{"compound": "clean (001)-oriented monoclinic ZrO2 surface", "system": "S atom (in C2H5S; bonded to C, and to 2 Zr of the surface) of reacted EtSH (split into C2H5S (on Zr) and H (on O)), θ = 0.93 nm⁻²", "method": "r2SCAN ΔSCF on r2SCAN+rVV10 geometries", "remark": "not checked against measurements; the surface is metastable, as it has a lower form; other products may be lower", "S 2p3/2 core-level shift (CLS) referenced to S bonded to H and C in gas-phase C2H5SH [eV]": -2.07, "initial-state part of the S 2p3/2 shift (relative to S bonded to H and C in gaseous EtSH) [eV]": 0.17, "final-state (screening) part of the S 2p3/2 shift (relative to S bonded to H and C in gaseous EtSH) [eV]": -2.24}